Calculated properties

1. Ti8C3N2 [C2/m], Pb substituting for Ti (next to 3 C and 1 N), 1 in 16: r2SCAN+rVV10+SOC (remark: doubtful: it includes the strain energy of another functional's geometry) substitution energy E_sub 5.64 eV
2. trigonal Bi2InSb3Te9 [P3m1, trigonal], substitutional Ge on the Bi site (Ge_Bi) (site 1 of 2), 1/6 substitution: DFT (LDA) (remark: doubtful: it includes the strain energy of another functional's geometry) substitution energy E_sub 0.57 eV
3. ε-Fe3Ge, substitutional Pd on the Ge site (Pd_Ge), 1/6 substitution: DFT (r2SCAN) substitution energy E_sub 0.54 eV
4. orthorhombic KBa4Bi3O [Fmmm, orthorhombic], substitutional Eu on the Ba site (Eu_Ba), 1/16 substitution: DFT (r2SCAN) (remark: doubtful: it includes the strain energy of another functional's geometry) substitution energy E_sub 0.21 eV
5. tetragonal ZrAu [P4/mmm, tetragonal], substitutional Li on the Au site (Li_Au), 1/16 substitution: PET-MAD-S 1.6 (machine-learned potential) substitution energy E_sub 1.02 eV
6. CrB-type MnB, substitutional Fe on the Mn site (Fe_Mn), 1/12 substitution: SevenNet-l3i5 (machine-learned potential) substitution energy E_sub 0.36 eV
7. Pt2Ge [P31m], Cu substituting for Ge (site 1 of 2), 1 in 9: DFT (LDA) (remark: doubtful: it includes the strain energy of another functional's geometry) substitution energy E_sub 1.52 eV
8. tetragonal Ca2Pt3PdAl4 [P-4m2, tetragonal], substitutional Au on the Pt site (Au_Pt) (4-fold site), 1/12 substitution: hybrid DFT (HSE06) (remark: doubtful: it includes the strain energy of another functional's geometry) substitution energy E_sub 1.31 eV